formula; space group; system; functional; remark; result; experiment
Sn3Si3C4Ge2; P3m1; -; r²SCAN; -; computed band gap E_g 0.00 eV; -
KYAg10; P6/mmm; -; GGA-PBEsol; -; average DOS within approximately ±0.4 eV of the Fermi level 0.414 states/eV per atom; -
orthorhombic Nb₃C₂; Pnma; -; MACE-MPA-0 (machine-learned potential); -; "Voigt–Reuss–Hill shear modulus 93.49 GPa; polycrystalline Young's modulus (Hill) 249.3 GPa; Poisson's ratio (Voigt–Reuss–Hill average) 0.333; v_L (polycrystal) 6.828 km/s; S-wave velocity of the polycrystalline material 3.413 km/s; elastic Debye temperature θ_D 490.8 K"; -
Cu2ScGaO4; P-3m1; -; DFT-LDA; -; V/N 11.5 Å^3/atom; -
trigonal GeSiCSn; P3m1; -; GGA-PBEsol; doubtful: it includes the strain energy of another functional's geometry; ΔH_f 0.43 eV per atom; -
orthorhombic AgCuSn₂; Pmm2; on the lattice of AgCuAl2; LAK; -; computed band gap E_g 0.00 eV; -
wurtzite gallium phosphide; -; -1.5% biaxial strain in the (0001) plane, other dimensions held; AM05; -; orientationally averaged effective hole mass (harmonic average) 0.257 mₑ; unstrained GaP (zincblende, F-43m): hole mass 0.5 m_e (300 K)
HfZr3O8; Pmm2; +2.25% shear strain between [100] and [010]; HSE06@PBE; -; computed direct band gap 6.143 eV; -